DFT results

Ni substituting for Si at the Σ11 (113)[1-10] symmetric tilt grain boundary in fluorite NiSi2, one antisite atom per 0.72 nm² by RPBE (remark: not checked against measurements) -> minimum segregation energy over all sites, relative to a substitutional site in bulk NiSi<sub>2</sub> (negative if bound) -0.01 eV